Relaxed structures from a DFT study of interstitial H in amorphous In-Si-Zn oxide (In:Si:Zn = 3:1:2)

They can include metastable forms and reference structures, such as a clean host or a free molecule. Learned potentials proposed many of the starting structures, and made any amorphous part.

A periodic cell (HIn30O85Si10Zn20, charge -1), relaxed in HSE06:
146
Lattice="12.2316 0 0 0 12.2316 0 0 0 12.2316" pbc="T T T"
Zn 7.203 9.998 0.026
O 5.522 3.411 0.171
Zn 3.76 4.488 0.214
Zn 11.007 1.428 0.265
O 10.594 3.393 0.405
Si 11.635 4.589 0.437
O 7.829 5.042 0.386
O 4.197 6.414 0.36
Zn 8.557 6.843 0.365
O 3.843 9.045 0.374
O 11.461 11.665 0.364
Zn 8.073 0.675 0.562
O 10.863 9.133 0.734
O 2.957 2.751 0.77
O 1.124 7.39 0.81
O 0.743 1.537 1.023
In 4.794 1.573 1.081
O 10.955 5.911 1.073
O 0.79 4.206 1.189
Zn 0.721 11.01 1.442
O 6.471 0.465 1.54
O 9.558 1.26 1.64
Si 1.556 2.838 1.599
O 3.724 11.844 1.646
In 6.357 4.616 1.757
O 6.324 9.79 1.804
Zn 9.272 3.19 1.922
O 9.024 7.52 2.31
Si 1.056 7.911 2.331
In 4.22 9.839 2.301
In 4.065 6.693 2.401
O 1.585 9.461 2.396
O 4.313 4.664 2.51
O 6.307 6.616 2.564
O 7.558 3.408 2.843
Zn 7.298 8.366 2.801
O 8.867 10.718 2.817
In 10.303 9.226 2.922
O 11.618 10.918 3.035
O 11.862 7.713 3.109
In 6.91 11.329 3.148
O 1.866 2.908 3.166
O 2.052 6.919 3.152
O 4.71 1.957 3.338
In 10.277 6.148 3.3
In 10.042 0.107 3.363
O 10.375 4.061 3.372
H 6.485 6.364 3.504
O 4.337 8.276 3.639
In 3.592 0.287 3.804
O 1.647 0.136 4.138
O 11.182 1.668 4.092
O 4.987 11.025 4.061
In 3.563 3.754 4.225
Zn 0.894 10.572 4.216
O 7.919 0.643 4.258
In 6.622 2.33 4.299
Zn 0.875 1.887 4.547
O 7.003 9.234 4.549
Si 10.686 3.109 4.685
O 9.908 8.895 4.947
O 2.497 9.531 5.113
In 1.994 7.524 5.156
O 5.421 3.907 5.267
In 5.107 9.208 5.349
Zn 6.61 5.532 5.365
O 3.203 5.687 5.352
O 9.892 6.03 5.356
O 12.014 3.596 5.476
O 9.347 2.858 5.602
O 2.481 2.605 5.695
Zn 8.444 9.932 5.651
O 10.03 11.697 5.743
O 3.751 0.295 6.1
O 0.256 10.588 6.1
In 8.474 0.779 6.346
O 5.384 6.984 6.328
O 6.519 1.708 6.385
O 0.447 7.24 6.408
In 10.632 7.653 6.428
Zn 9.089 4.637 6.471
Si 3.978 6.182 6.688
Si 2.92 1.529 6.79
In 2.351 10.715 6.786
Si 11.067 10.937 6.753
O 7.297 11.112 6.784
Zn 5.579 12.149 6.757
O 4.459 10.086 7.143
O 7.234 4.896 7.165
O 1.605 0.641 7.293
Zn 0.035 4.073 7.313
O 2.984 7.312 7.333
In 5.634 3.4 7.375
O 10.352 9.655 7.439
O 4.319 5.083 7.819
O 10.425 4.434 7.944
O 3.753 2.209 7.972
O 11.408 11.945 8.012
O 11.997 2.263 8.195
In 6.691 6.669 8.243
O 8.646 7.259 8.238
O 8.843 1.248 8.346
Si 0.338 0.794 8.381
In 1.029 7.351 8.465
Zn 3.883 8.723 8.517
O 1.929 9.633 8.525
O 11.165 7.348 8.566
O 5.673 0.125 8.749
O 1.035 5.082 8.763
O 5.87 8.44 8.926
In 6.437 10.421 8.863
In 10.116 2.719 9.218
Zn 7.104 1.382 9.267
In 9.689 8.807 9.307
O 5.952 2.946 9.422
In 9.828 5.847 9.35
O 8.397 10.388 9.454
Zn 4.519 1.495 9.619
O 1.038 0.161 9.696
Zn 4.027 5.682 9.679
O 8.836 4.156 10.03
O 5.969 5.864 10.096
O 3.615 7.588 10.103
In 9.336 12.088 10.056
In 0.86 10.279 10.2
Si 1.233 4.435 10.266
O 10.75 1.252 10.538
O 1.179 2.866 10.464
O 0.857 8.133 10.504
O 10.951 10.177 10.541
O 2.655 4.98 10.829
In 6.961 4.146 10.91
O 9.796 7.25 10.943
O 5.686 10.313 10.943
O 7.888 1.112 10.973
O 12.153 5.092 11.142
In 5.419 7.861 11.206
O 3.874 0.85 11.288
In 1.759 1.132 11.426
Zn 2.592 7.651 11.777
In 3.959 11.009 11.831
In 11.626 7.443 11.875
O 1.825 11.135 11.857
O 7.264 8.1 11.953
Si 10.509 10.47 12.135
O 8.961 10.95 12.102

A periodic cell (HIn30O85Si10Zn20, charge -1), relaxed in r2SCAN:
146
Lattice="12.2316 0 0 0 12.2316 0 0 0 12.2316" pbc="T T T"
Zn 10.912 1.495 0.24
O 5.572 3.337 0.243
Zn 3.825 4.435 0.325
O 3.928 9.12 0.29
O 10.643 3.444 0.388
Zn 8.663 6.751 0.398
O 11.319 11.766 0.364
O 7.989 4.896 0.534
O 4.894 6.236 0.544
Zn 7.937 0.623 0.576
Si 11.749 4.569 0.55
O 10.87 9.131 0.749
O 2.913 2.669 0.767
O 1.257 7.468 0.837
O 0.682 1.439 1.077
In 4.73 1.429 1.064
O 11.094 5.921 1.173
O 0.802 4.095 1.435
Zn 0.693 11.443 1.431
O 6.331 0.15 1.468
O 9.397 1.381 1.59
H 5.816 9.066 1.629
Si 1.562 2.679 1.687
O 6.706 9.425 1.747
Zn 9.109 3.361 1.778
In 6.295 4.731 1.798
O 3.204 12.139 1.866
In 3.62 10.121 2.103
O 9.036 7.44 2.337
Si 1.12 7.95 2.371
O 4.075 4.669 2.481
In 4.197 6.723 2.488
O 1.554 9.538 2.462
O 8.85 10.736 2.743
O 7.497 3.505 2.936
In 10.281 9.252 2.891
O 11.594 11.043 2.95
O 4.524 8.569 3.148
O 2.135 6.975 3.188
O 11.92 7.767 3.158
Zn 7.336 8.004 3.163
In 6.842 11.141 3.161
In 9.937 0.186 3.275
O 4.751 2.01 3.275
O 1.937 2.535 3.252
O 10.356 4.036 3.317
In 10.365 6.126 3.3
O 6.31 6.314 3.286
In 3.524 0.449 3.897
O 4.849 11.064 3.9
O 11.218 1.639 4.062
Zn 0.797 10.572 4.117
O 7.867 0.574 4.231
In 3.493 3.738 4.247
In 6.598 2.292 4.303
Si 10.698 3.094 4.623
O 6.905 9.294 4.573
Zn 0.843 1.792 4.769
O 1.716 12.17 4.763
O 9.798 8.851 4.906
Zn 6.366 5.609 5.065
O 2.603 9.282 5.094
O 5.353 3.901 5.244
In 1.798 7.389 5.215
In 4.858 9.252 5.168
O 9.793 6.036 5.309
O 12.009 3.611 5.434
O 3.089 5.62 5.424
O 9.373 2.829 5.566
Zn 8.402 9.939 5.672
O 10.049 11.665 5.69
O 2.37 2.728 5.839
O 0.161 10.257 5.943
O 4.041 0.729 5.997
O 5.248 7.064 6.05
In 8.52 0.778 6.316
O 6.641 1.784 6.424
Zn 9.104 4.604 6.419
O 0.299 6.925 6.439
In 10.521 7.628 6.461
In 2.225 10.703 6.619
Si 3.957 6.244 6.654
Si 11.077 10.853 6.671
O 7.227 5.046 6.832
O 7.323 11.138 6.79
Zn 5.58 12.12 6.791
Si 3.031 1.665 6.851
O 4.331 10.287 7
In 5.712 3.463 7.341
Zn 0.118 4.122 7.278
O 1.844 0.622 7.399
O 2.958 7.323 7.365
O 10.297 9.64 7.417
O 4.511 5.237 7.805
O 11.617 11.888 7.831
O 10.474 4.45 7.887
O 12.095 2.245 8.105
O 3.819 2.371 8.057
In 6.698 6.659 8.134
O 8.681 7.258 8.205
Si 0.454 0.78 8.338
O 8.909 1.223 8.332
O 1.731 9.522 8.343
In 1.029 7.343 8.461
Zn 3.814 8.867 8.527
O 11.176 7.36 8.603
O 5.803 8.441 8.582
O 5.72 0.106 8.78
O 1.102 5.073 8.848
In 6.532 10.366 8.801
In 10.195 2.721 9.14
Zn 7.152 1.373 9.223
In 9.845 5.832 9.348
O 6.049 2.976 9.393
In 9.752 8.8 9.361
O 8.486 10.401 9.416
O 0.997 0.188 9.734
Zn 4.592 1.545 9.657
Zn 4.133 5.652 9.703
O 8.855 4.131 9.983
O 6.105 5.825 10.052
In 9.335 12.122 10.107
O 3.733 7.544 10.153
In 0.972 10.309 10.176
Si 1.357 4.423 10.35
O 10.761 1.297 10.513
O 1.244 2.85 10.519
O 0.922 8.127 10.516
O 11.029 10.154 10.555
O 2.813 4.938 10.911
O 5.938 10.078 10.871
In 3.929 10.745 10.925
O 7.87 1.184 10.997
In 7.027 4.065 10.986
O 9.911 7.163 10.986
In 5.55 7.728 11.237
O 3.974 0.761 11.285
O 0.13 5.116 11.31
In 1.846 1.081 11.468
O 7.489 7.949 11.742
Zn 2.567 7.965 11.66
In 11.724 7.427 11.915
O 1.741 11.162 11.977
Zn 7.402 9.837 12.133
Si 10.539 10.47 12.127
O 8.978 10.933 12.054

A periodic cell (HIn30O85Si10Zn20, charge -1), relaxed in HSE06:
146
Lattice="12.2316 0 0 0 12.2316 0 0 0 12.2316" pbc="T T T"
Zn 10.899 1.513 0.226
O 5.578 3.341 0.249
O 3.922 9.135 0.232
Zn 3.823 4.431 0.325
O 10.649 3.457 0.409
Zn 8.678 6.729 0.414
O 11.253 11.776 0.36
O 7.968 4.886 0.546
Zn 7.938 0.616 0.571
Si 11.765 4.57 0.553
O 4.854 6.228 0.569
O 2.931 2.669 0.779
O 1.264 7.489 0.835
O 10.879 9.138 0.761
O 0.695 1.441 1.057
In 4.735 1.423 1.064
O 11.123 5.924 1.18
O 0.817 4.089 1.427
Zn 0.63 11.456 1.406
O 6.337 0.165 1.477
O 9.388 1.388 1.592
Si 1.572 2.673 1.678
Zn 9.107 3.365 1.804
In 6.288 4.713 1.816
O 6.704 9.436 1.789
H 5.809 9.071 1.861
O 3.254 12.15 1.868
In 3.591 10.135 2.017
O 9.074 7.435 2.357
Si 1.132 7.958 2.37
O 4.097 4.678 2.52
In 4.212 6.725 2.511
O 1.56 9.544 2.462
O 8.856 10.743 2.782
In 10.292 9.264 2.899
O 11.587 11.057 2.946
O 7.483 3.502 2.955
O 4.517 8.609 3.066
O 1.933 2.541 3.243
O 2.151 6.984 3.181
O 11.938 7.772 3.161
Zn 7.38 7.998 3.184
In 6.845 11.152 3.164
In 9.927 0.201 3.269
O 4.751 2.005 3.291
O 10.356 4.05 3.338
In 10.397 6.131 3.313
O 6.318 6.323 3.27
In 3.554 0.426 3.902
O 4.876 11.066 3.909
O 11.197 1.641 4.077
Zn 0.805 10.59 4.1
O 7.86 0.584 4.239
In 6.587 2.294 4.317
In 3.491 3.721 4.253
Si 10.693 3.099 4.639
O 6.892 9.277 4.581
O 1.743 12.169 4.747
Zn 0.845 1.789 4.75
O 9.801 8.859 4.904
Zn 6.321 5.631 5.068
O 2.598 9.251 5.093
In 4.837 9.251 5.128
In 1.801 7.369 5.201
O 5.342 3.908 5.253
O 9.827 6.053 5.317
O 12.005 3.604 5.446
O 3.02 5.576 5.46
O 9.37 2.848 5.579
Zn 8.391 9.95 5.651
O 10.028 11.662 5.715
O 2.37 2.711 5.828
O 5.142 7.074 5.932
O 0.159 10.291 5.923
O 4.056 0.744 5.993
In 8.501 0.777 6.322
O 6.649 1.812 6.428
Zn 9.099 4.63 6.422
O 0.305 6.98 6.431
In 10.547 7.648 6.446
Si 3.927 6.241 6.638
In 2.205 10.676 6.611
Si 11.078 10.859 6.671
Si 3.034 1.658 6.843
O 7.213 5.09 6.837
O 7.32 11.147 6.79
Zn 5.551 12.082 6.809
O 4.291 10.301 6.952
In 5.713 3.477 7.338
Zn 0.105 4.095 7.3
O 1.847 0.619 7.397
O 2.942 7.306 7.381
O 10.339 9.623 7.415
O 4.544 5.273 7.789
O 11.621 11.892 7.825
O 10.458 4.439 7.911
O 3.824 2.372 8.043
O 12.089 2.236 8.124
In 6.716 6.654 8.194
Si 0.459 0.776 8.337
O 8.902 1.218 8.329
O 8.68 7.249 8.276
O 1.698 9.517 8.333
O 5.828 8.466 8.392
In 1.019 7.357 8.452
Zn 3.845 8.859 8.48
O 11.175 7.339 8.594
O 5.729 0.074 8.793
In 6.584 10.342 8.79
O 1.1 5.071 8.855
In 10.168 2.712 9.133
Zn 7.147 1.368 9.216
O 6.058 2.981 9.385
In 9.854 5.827 9.368
In 9.793 8.794 9.356
O 8.533 10.393 9.384
Zn 4.595 1.541 9.642
O 0.993 0.186 9.732
Zn 4.125 5.677 9.685
O 8.851 4.135 10
O 6.096 5.832 10.075
O 3.783 7.568 10.138
In 9.333 12.113 10.109
In 1 10.313 10.179
Si 1.368 4.418 10.35
O 10.731 1.303 10.505
O 1.285 2.846 10.525
O 0.916 8.123 10.51
O 11.048 10.134 10.567
O 5.955 10.017 10.827
In 3.966 10.74 10.822
O 2.82 4.949 10.9
O 7.861 1.129 10.984
In 7.018 4.084 10.988
O 9.931 7.162 10.997
O 3.979 0.763 11.281
O 0.14 5.101 11.311
In 5.516 7.714 11.335
In 1.863 1.064 11.461
Zn 2.562 7.979 11.622
O 7.454 7.904 11.803
In 11.733 7.438 11.929
O 8.956 10.878 12.036
O 1.699 11.173 11.994
Si 10.523 10.456 12.12
Zn 7.37 9.795 12.157
